First-principles data

| formula | space group | functional | incompressibility [GPa] |
|---|---|---|---|
| FeNi₂ | I4/mmm, No. 139 | EAM (force field) | 278 |
| InAlSe₃ | R3̄c, No. 167 | MACE-MPA-0 (machine-learned potential) | 52 |
| Sc2InAlN4 | Cm | PET-OMat-S (machine-learned potential) | 192 |
| LuTaO₄ | Cmmm, No. 65 | PBEsol | 201 |
| ZrTa₃C₄ | C2/m, No. 12 | PET-OMat-S (machine-learned potential) | 286 |
| TiO | Fm-3m | MACE-MPA-0 (machine-learned potential) | 218 |
| Ti₂AlCu | P4/mmm, No. 123 | EAM (force field) | 87 |
| IrZrP2 | P4/nmm | r2SCAN | 168 |